* Pd₂Te₃Tl (space group #164): r²SCAN net magnetic moment μ 0.00 Bohr magnetons per atom
* Pd₃Ru₃Ta₂ (space group #47): r²SCAN average volume per atom 14.8 Å³/atom
* CsH₇Re (space group #123): r²SCAN density ρ 4.36 g/cm³, decomposition energy ΔE_d (compound minus competing phases) 90 meV atom⁻¹, cohesive energy 2.86 eV per atom
* LiAlO2 (space group I-42d), ion: Li, by: vacancy, directions: 1: a learned potential (on structures that it relaxed and DFT didn't) E_m(V_Li) along the lowest-barrier path (MLIP) 0.66 eV